Calculated properties

With MS-PBEl, we obtain for selenium substituting for antimony (site 2 of 2) in ordered GaAs0.75Sb0.25 in Cm, #8 (site fraction 1/6) a computed ε(lowest unoccupied) − ε(highest occupied) of 0.000 eV. Calculations on a (110)-oriented surface of Nb1 Ti1 in I4/mmm, #139 (d_slab = 8.2 Å) with r2SCAN+SOC yield a computed electronic band gap of 0.00 eV. Calculations on Nb2Cr6Sn in Immm with PET-OMat-S (machine-learned potential) yield a formation energy from the elements of 0.12 eV per atom. With r2SCAN, we obtain for Bi2SO6 in C2/c an atomic volume of 13.1 Å^3/atom.